Calculated properties

Task: estimate the B3LYP+SOC result for C2H3N (acetonitrile) (space group P2_1/c) (at a pressure of 1.5 GPa).
Answer: calculated smallest direct gap 8.369 eV

Task: estimate the optB88-vdW+U result for CaCu2Al (space group R-3m).
Answer: volume 19 Å³/atom

Q: What does HSE06 give for Pd8Sn3 (space group C2/m) (uniaxial [100] strain of +3%)?
A: The volume is 16 Å³/atom.

Q: What does PBEsol give for KScBi2O6 (space group R3) (R3 order with 50% unlike pairs)?
A: The volume is 15 Å³/atom.

Q: What does BLYP+D3(BJ) give for PNO2F6 (space group C2/m) (+1% biaxial strain in the (001) plane)?
A: The energy relative to the unstrained cell is 0.519 meV/atom and the mean in-plane stress, positive in tension is 0.637 GPa.

Q: What does MS2 give for V3Al (space group Pm-3n) (biaxial ε_∥ = +0.5%, (001) plane)?
A: The density of states within about 0.2 eV of the Fermi level is 1.719 states/eV per atom.

Task: estimate the PET-OMat-S (machine-learned potential) result for Pd4Zn5 (space group I4/mmm).
Answer: lowest optical phonon at the zone centre (negative if imaginary) 30.75 cm⁻¹

Task: estimate the PBEsol result for ordered AlZrTe0.5Se0.5 (space group P4mm) (biaxial ε_∥ = +1%, (110) plane).
Answer: reflectance at 589 nm 59.02 %, refractive index at 589 nm 2.728, extinction coefficient at 589 nm 3.568, refractive index at 193 nm 1.169 and extinction coefficient at 193 nm 2.548

Task: estimate the r2SCAN result for KCoC4O4 (space group I-4) (remark: doubtful).
Answer: electron effective mass 3.72 m_e

Task: estimate the HSE06+D3(BJ) result for VS3 (space group P-1) (+1.5% shear, axes [100] and [010]).
Answer: magnetic moment 0.0 μB/atom

Q: What does SCAN+rVV10 give for CO2 (carbon dioxide) (space group Pnma) (Pnma starting geometry)?
A: The formation energy is -1.4 eV/atom.

Q: What does PBEsol give for Sr6Al2O (space group Fm-3m)?
A: The density of states within about 0.2 eV of the Fermi level is 1.254 states/eV per atom, the shear modulus (Hill average) is 10.73 GPa, the Young's modulus (Hill average) is 28.68 GPa, the elastic constant C11 is 33.74 GPa, the elastic constant C12 is 27.03 GPa and the elastic constant C44 is 22.13 GPa.

Q: What does Stillinger-Weber (force field) give for ordered CdS0.6Te0.4 (space group Imm2) (biaxial ε_∥ = +1.5%, (010) plane)?
A: The volume is 29 Å³/atom.

Task: estimate the G0W0+BSE result for orthorhombic perovskite barium titanate.
Answer: refractive index at 589 nm with excitons 2.415
Experimentally, it has a refractive index of 2.395 (orthorhombic, at 589 nm, least principal value).

Q: What does WC give for Ti (titanium) (space group P6/mmm)?
A: The mean Fermi velocity is 2.175 10⁵ m/s.

Q: What does LDA give for C9H7As3 (space group P-1) (remark: doubtful)?
A: The electron effective mass is 1.35 m_e.

Q: What does HSE06 give for Ag4InSn2Sb (space group Pmm2) (remark: doubtful: it relaxed to a cell whose proportions differ from the given one's by over 8%)?
A: The volume is 22 Å³/atom.

Q: What does MGGAC give for C16H8Te3 (space group P2_12_12_1)?
A: The calculated smallest direct gap is 2.459 eV.

Q: What does LDA give for AgAu3Bi4O8 (space group Imm2)?
A: The hole mass (harmonic mean over directions) is 1.578 m_e.

Q: What does PET-MAD-S 1.6 (machine-learned potential) give for B2AsSb (space group R3m)?
A: The elastic constant C44 is 88.68 GPa, the Poisson's ratio (Hill average) is 0.179, the Vickers hardness (empirical estimate) is 14.52 GPa, the longitudinal speed of sound in a polycrystal is 6.565 km/s, the transverse speed of sound in a polycrystal is 4.106 km/s and the elastic Debye temperature is 535.6 K.

Q: What does PBEsol give for Zr2Pt3 (space group Immm) (constrained to the Nb2Pt3 lattice)?
A: The density of states within about 0.2 eV of the Fermi level is 0.729 states/eV per atom.

Task: estimate the r2SCAN result for ScHfAs (space group P4/nmm).
Answer: bulk modulus 109 GPa

Task: estimate the r2SCAN-L result for Ga3In2 (space group R-3m).
Answer: density of states within about 0.2 eV of the Fermi level 0.387 states/eV per atom

Q: What does r2SCAN give for GeSbTe3 (space group P21/m)?
A: The calculated band gap is 0.0 eV.